Computed values

[LDA on r2SCAN+rVV10 geometries] substrate-free Hf₀.₅Zr₀.₅O₂ film 6 cation layers thick, cut parallel to the (001) plane of the monoclinic P21/c crystal, Hf and Zr in alternate planes, 2×1 cell, bare, doped with 1 Ge for Hf per 53 Å² cell, dopants in the second cation layer at the face with the lower vacuum level before doping (remark: the same calculation in r2SCAN+rVV10 missed its lab check): E_seg(Ge) vs. slab center, negative means segregation is favored = -0.070 eV per Ge